Computed values

[rSCAN] tetragonal CaSrGe (P4/nmm), point defect In_Ca, 1 in 8 (remark: doubtful: it includes the strain energy of another functional's geometry): substitution energy = 0.5 eV
[PBEsol] tetragonal AlCo5NbTi (P4/mmm), vanadium substitutional on Ti, 1 in 4: substitution energy = 0.7 eV